First-principles data

Within r²SCAN, a (100)-oriented surface of bcc tantalum is found to have a γ_surf of 2.67 J/m2. Measurements on Ta (bcc, Im-3m) find a mean surface energy of 2.9 J/m² (value for 0 K).
InP:Cd ([Cd] = 9×10¹⁴ cm⁻³, ε = +0.53%) was studied in effective-mass theory with HSE06 parameters and dopant level, in ionisation statistics, where its freeze-out temp. equals 74.3 K.